Computed values

An O atom (bonded to C, and to Hf of the surface) of intact adsorbed CF3COOH on fluorinated m-HfO₂(1̄11) at a coverage of 18.3 F atoms nm⁻² (coverage 0.76 × 10¹⁴ cm⁻²) was studied in r²SCAN+rVV10 (remark: the surface is metastable, as it has a lower form; a bond of the surface opens), where its bond distance R(O–C) equals 1.23 Å, its O–Hf bond length to the surface equals 2.24 Å and its vertical distance above the highest heavy atom of the adsorbate-free surface equals 0.0 Å.